Calculated properties

an isolated pair of neutral Si and Ba atoms, lowest electronic state found, relative to the separate atoms | scalar-relativistic MP2 (remark: not checked against measurements) | interaction energy ΔE_int at 2 Å 2.145 eV | interaction energy ΔE_int at 2.2 Å 0.300 eV | interaction energy ΔE_int at 2.4 Å -0.392 eV
isolated Be⁰–In⁰ atom pair, lowest-energy electronic solution found, vs. two non-interacting atoms | scalar-relativistic r²SCAN (remark: not checked against measurements) | interaction energy ΔE_int at 0.125 Å 8974.5 eV | interaction energy ΔE_int at 0.15 Å 6532.0 eV | interaction energy ΔE_int at 0.2 Å 3879.4 eV | interaction energy ΔE_int at 0.25 Å 2474.9 eV | interaction energy ΔE_int at 0.3 Å 1634.8 eV | interaction energy ΔE_int at 0.35 Å 1118.5 eV
isolated B⁰–Ba⁰ atom pair, lowest-energy electronic solution found, vs. two non-interacting atoms | scalar-relativistic ωB97M-V (remark: not checked against measurements) | interaction energy ΔE_int at 1 Å 63.58 eV | interaction energy ΔE_int at 1.1 Å 41.96 eV | interaction energy ΔE_int at 1.2 Å 27.44 eV | interaction energy ΔE_int at 1.3 Å 17.91 eV | interaction energy ΔE_int at 1.4 Å 11.72 eV | interaction energy ΔE_int at 1.5 Å 7.685 eV
isolated Mn⁰–Cs⁰ atom pair, lowest-energy electronic solution found, vs. two non-interacting atoms | scalar-relativistic MP2 (remark: not checked against measurements) | interaction energy ΔE_int at 0.4 Å 4049.8 eV | interaction energy ΔE_int at 0.45 Å 2906.4 eV | interaction energy ΔE_int at 0.5 Å 2084.8 eV | interaction energy ΔE_int at 0.6 Å 1125.1 eV | interaction energy ΔE_int at 0.7 Å 660.0 eV | interaction energy ΔE_int at 0.8 Å 412.4 eV
isolated W⁰–Bi⁰ atom pair, lowest-energy electronic solution found, vs. two non-interacting atoms | scalar-relativistic Hartree-Fock (remark: not checked against measurements; lacks spin-orbit coupling, which matters here) | interaction energy ΔE_int at 1.2 Å 159.3 eV | interaction energy ΔE_int at 1.3 Å 108.3 eV | interaction energy ΔE_int at 1.4 Å 74.34 eV | interaction energy ΔE_int at 1.5 Å 50.99 eV | interaction energy ΔE_int at 1.6 Å 34.75 eV | interaction energy ΔE_int at 1.8 Å 15.95 eV
isolated F⁰–Ca⁰ atom pair, lowest-energy electronic solution found, vs. two non-interacting atoms | scalar-relativistic MP2 (remark: not checked against measurements) | interaction energy ΔE_int at 0.125 Å 9159.8 eV | interaction energy ΔE_int at 0.15 Å 6729.1 eV | interaction energy ΔE_int at 0.2 Å 3925.3 eV | interaction energy ΔE_int at 0.25 Å 2456.2 eV | interaction energy ΔE_int at 0.3 Å 1634.0 eV | interaction energy ΔE_int at 0.35 Å 1148.5 eV
isolated Rb⁰–Y⁰ atom pair, lowest-energy electronic solution found, vs. two non-interacting atoms | scalar-relativistic ωB97M-V (remark: not checked against measurements) | interaction energy ΔE_int at 0.7 Å 720.2 eV | interaction energy ΔE_int at 0.8 Å 457.8 eV | interaction energy ΔE_int at 0.9 Å 303.0 eV | interaction energy ΔE_int at 1 Å 204.6 eV | interaction energy ΔE_int at 1.1 Å 140.8 eV | interaction energy ΔE_int at 1.2 Å 97.85 eV
isolated Ne⁰–Zr⁰ atom pair, lowest-energy electronic solution found, vs. two non-interacting atoms | scalar-relativistic LDA (remark: not checked against measurements) | interaction energy ΔE_int at 1.8 Å 1.762 eV | interaction energy ΔE_int at 2 Å 0.648 eV | interaction energy ΔE_int at 2.2 Å 0.236 eV | interaction energy ΔE_int at 2.4 Å 0.079 eV | interaction energy ΔE_int at 2.6 Å 0.029 eV | interaction energy ΔE_int at 2.8 Å 0.017 eV
an isolated pair of neutral Ca and Mo atoms, lowest electronic state found, relative to the separate atoms | scalar-relativistic r²SCAN (remark: not checked against measurements) | interaction energy ΔE_int at 1.2 Å 50.26 eV | interaction energy ΔE_int at 1.3 Å 32.62 eV | interaction energy ΔE_int at 1.4 Å 20.75 eV | interaction energy ΔE_int at 1.5 Å 13.00 eV | interaction energy ΔE_int at 1.6 Å 8.059 eV | interaction energy ΔE_int at 1.8 Å 3.286 eV
an isolated pair of neutral V and Hg atoms, lowest electronic state found, relative to the separate atoms | scalar-relativistic r²SCAN (remark: not checked against measurements) | interaction energy ΔE_int at 0.7 Å 748.1 eV | interaction energy ΔE_int at 0.8 Å 439.6 eV | interaction energy ΔE_int at 0.9 Å 269.5 eV
isolated Mo⁰–Pt⁰ atom pair, lowest-energy electronic solution found, vs. two non-interacting atoms | scalar-relativistic PBE0 (remark: not checked against measurements) | interaction energy ΔE_int at 0.35 Å 10916.0 eV | interaction energy ΔE_int at 0.4 Å 7495.3 eV | interaction energy ΔE_int at 0.45 Å 5220.5 eV | interaction energy ΔE_int at 0.5 Å 3700.0 eV | interaction energy ΔE_int at 0.6 Å 2003.8 eV | interaction energy ΔE_int at 0.7 Å 1158.2 eV
isolated C⁰–Os⁰ atom pair, lowest-energy electronic solution found, vs. two non-interacting atoms | scalar-relativistic r²SCAN (remark: not checked against measurements; lacks spin-orbit coupling, which matters here) | interaction energy ΔE_int at 0.8 Å 122.7 eV | interaction energy ΔE_int at 0.9 Å 68.04 eV | interaction energy ΔE_int at 1 Å 36.48 eV | interaction energy ΔE_int at 1.1 Å 17.61 eV | interaction energy ΔE_int at 1.2 Å 6.359 eV | interaction energy ΔE_int at 1.3 Å -0.282 eV
isolated Ru⁰–In⁰ atom pair, lowest-energy electronic solution found, vs. two non-interacting atoms | scalar-relativistic Hartree-Fock (remark: not checked against measurements) | interaction energy ΔE_int at 0.35 Å 8478.7 eV | interaction energy ΔE_int at 0.4 Å 5820.3 eV | interaction energy ΔE_int at 0.45 Å 4176.2 eV | interaction energy ΔE_int at 0.5 Å 3097.9 eV | interaction energy ΔE_int at 0.6 Å 1776.4 eV | interaction energy ΔE_int at 0.7 Å 1021.8 eV
isolated O⁰–Hf⁰ atom pair, lowest-energy electronic solution found, vs. two non-interacting atoms | scalar-relativistic Hartree-Fock (remark: not checked against measurements; lacks spin-orbit coupling, which matters here) | interaction energy ΔE_int at 1.4 Å -0.209 eV | interaction energy ΔE_int at 1.5 Å -2.983 eV
isolated Ar⁰–Mo⁰ atom pair, lowest-energy electronic solution found, vs. two non-interacting atoms | scalar-relativistic r²SCAN (remark: not checked against measurements) | interaction energy ΔE_int at 0.6 Å 799.8 eV | interaction energy ΔE_int at 0.7 Å 492.3 eV | interaction energy ΔE_int at 0.8 Å 309.7 eV | interaction energy ΔE_int at 0.9 Å 193.5 eV | interaction energy ΔE_int at 1 Å 124.0 eV | interaction energy ΔE_int at 1.1 Å 82.48 eV
isolated Si⁰–S⁰ atom pair, lowest-energy electronic solution found, vs. two non-interacting atoms | scalar-relativistic CCSD(T) (remark: not checked against measurements) | interaction energy ΔE_int at 0.45 Å 808.3 eV | interaction energy ΔE_int at 0.5 Å 595.0 eV | interaction energy ΔE_int at 0.6 Å 340.0 eV | interaction energy ΔE_int at 0.7 Å 208.5 eV | interaction energy ΔE_int at 0.8 Å 135.0 eV | interaction energy ΔE_int at 0.9 Å 90.39 eV
an isolated pair of neutral Cl and Kr atoms, lowest electronic state found, relative to the separate atoms | scalar-relativistic MP2 (remark: not checked against measurements) | interaction energy ΔE_int at 0.4 Å 2239.5 eV | interaction energy ΔE_int at 0.45 Å 1649.4 eV | interaction energy ΔE_int at 0.5 Å 1204.7 eV | interaction energy ΔE_int at 0.6 Å 678.7 eV | interaction energy ΔE_int at 0.7 Å 419.8 eV | interaction energy ΔE_int at 0.8 Å 276.4 eV
isolated C⁰–I⁰ atom pair, lowest-energy electronic solution found, vs. two non-interacting atoms | scalar-relativistic ωB97M-V (remark: not checked against measurements) | interaction energy ΔE_int at 0.5 Å 695.0 eV | interaction energy ΔE_int at 0.6 Å 400.5 eV | interaction energy ΔE_int at 0.7 Å 242.0 eV | interaction energy ΔE_int at 0.8 Å 153.6 eV | interaction energy ΔE_int at 0.9 Å 100.4 eV | interaction energy ΔE_int at 1 Å 65.88 eV
isolated Sn⁰–La⁰ atom pair, lowest-energy electronic solution found, vs. two non-interacting atoms | scalar-relativistic Hartree-Fock (remark: not checked against measurements) | interaction energy ΔE_int at 2.4 Å 1.289 eV | interaction energy ΔE_int at 2.6 Å -0.086 eV
an isolated pair of neutral V and Sr atoms, lowest electronic state found, relative to the separate atoms | scalar-relativistic CCSD(T) (remark: not checked against measurements) | interaction energy ΔE_int at 0.8 Å 316.1 eV | interaction energy ΔE_int at 0.9 Å 195.3 eV | interaction energy ΔE_int at 1 Å 125.5 eV | interaction energy ΔE_int at 1.1 Å 81.14 eV | interaction energy ΔE_int at 1.2 Å 53.22 eV | interaction energy ΔE_int at 1.4 Å 23.86 eV
isolated Sc⁰–Ta⁰ atom pair, lowest-energy electronic solution found, vs. two non-interacting atoms | scalar-relativistic MP2 (remark: not checked against measurements) | interaction energy ΔE_int at 0.4 Å 3952.3 eV | interaction energy ΔE_int at 0.45 Å 2752.2 eV | interaction energy ΔE_int at 0.5 Å 1964.7 eV | interaction energy ΔE_int at 0.6 Å 1072.7 eV | interaction energy ΔE_int at 0.7 Å 617.2 eV | interaction energy ΔE_int at 0.8 Å 360.9 eV
isolated Cl⁰–Sr⁰ atom pair, lowest-energy electronic solution found, vs. two non-interacting atoms | scalar-relativistic CCSD(T) (remark: not checked against measurements) | interaction energy ΔE_int at 0.2 Å 11763.6 eV | interaction energy ΔE_int at 0.35 Å 3256.3 eV | interaction energy ΔE_int at 0.4 Å 2356.9 eV | interaction energy ΔE_int at 0.45 Å 1707.7 eV | interaction energy ΔE_int at 0.5 Å 1241.8 eV | interaction energy ΔE_int at 0.6 Å 710.6 eV
isolated Si⁰–La⁰ atom pair, lowest-energy electronic solution found, vs. two non-interacting atoms | scalar-relativistic PBE0 (remark: not checked against measurements) | interaction energy ΔE_int at 1.2 Å 69.40 eV | interaction energy ΔE_int at 1.3 Å 46.26 eV | interaction energy ΔE_int at 1.4 Å 30.19 eV | interaction energy ΔE_int at 1.5 Å 19.04 eV | interaction energy ΔE_int at 1.6 Å 11.51 eV | interaction energy ΔE_int at 1.8 Å 3.021 eV
isolated P⁰–Y⁰ atom pair, lowest-energy electronic solution found, vs. two non-interacting atoms | scalar-relativistic r²SCAN (remark: not checked against measurements) | interaction energy ΔE_int at 1.8 Å 1.066 eV | interaction energy ΔE_int at 2 Å -2.090 eV | interaction energy ΔE_int at 2.2 Å -3.193 eV